DFT results

Calculations on HgGaBr4 (P-1) (at 1.5 GPa) with r2SCAN+D3(BJ) yield a longest Hg bond length in the first coordination shell of 2.643 Å and a volumetric change of -8.617 %.
Calculations on PtHgCl₆ (C2/m, No. 12) (uniaxial strain ∥ [001]: +3%) with HSE06+D3 yield a longest Hg bond length in the first coordination shell of 2.990 Å and an average transverse strain of -0.873 %.
With r²SCAN, we obtain for ordered Hg₀.₂₅Mg₀.₇₅Te (Amm2, No. 38) a longest Hg bond length in the first coordination shell of 2.853 Å.
Calculations on ordered Hg₀.₅Zn₀.₅Se₀.₅S₀.₅ (Cc, No. 9) (uniaxial strain ∥ [010]: +1.2%) with HSE06 yield a longest Hg bond length in the first coordination shell of 2.659 Å and an average transverse strain of -0.391 %.
Calculations on Hg₃As₂I₂ (C2/m, No. 12) (pressure: 1 GPa) with r2SCAN+D3(BJ) yield a longest Hg bond length in the first coordination shell of 3.077 Å and a volumetric change of -3.675 %.
With r²SCAN, we obtain for ordered Hg₀.₇₅Zn₀.₂₅Te (Amm2, No. 38) (pressure: 1 GPa) a longest Hg bond length in the first coordination shell of 2.828 Å and a volumetric change of -2.265 %.
Calculations on BeHgMgS₃ (Imm2, No. 44) with HSE06 yield a longest Hg bond length in the first coordination shell of 2.536 Å.
With r²SCAN, we obtain for ordered Mg₀.₂Hg₀.₈Se₀.₂Te₀.₈ (Imm2, No. 44) a longest Hg bond length in the first coordination shell of 2.845 Å.